First-principles data

Nb$_{4}$AlC$_{2}$As in P$\bar{6}$m2 / r2SCAN meta-GGA / field gradient Vzz (As) -4.95 ×10²¹ V/m² / field gradient's asymmetry (As) 0.00 / quadrupole coupling size (As) 37.2 MHz / highest NQR line (As) 18.6 MHz
Ca2Co2GeC in Immm / r2SCAN meta-GGA / field gradient Vzz (C) -3.99 ×10²¹ V/m² / field gradient's asymmetry (C) 0.01
YHf$_{2}$N$_{3}$ in P$\bar{3}$m1 / r2SCAN meta-GGA / field gradient Vzz (Y) -4.23 ×10²¹ V/m² / field gradient's asymmetry (Y) 0.00 / field gradient Vzz (Hf) 2.38 ×10²¹ V/m² / field gradient's asymmetry (Hf) 0.00 / quadrupole coupling size (Hf) 194 MHz / highest NQR line (Hf) 41.6 MHz
SrAu$_{3}$Zn in I4mm / r2SCAN meta-GGA / field gradient Vzz (Sr) -0.24 ×10²¹ V/m² / field gradient's asymmetry (Sr) 0.00 / quadrupole coupling size (Sr) 1.77 MHz / highest NQR line (Sr) 0.296 MHz / field gradient Vzz (Zn) -2.83 ×10²¹ V/m² / field gradient's asymmetry (Zn) 0.00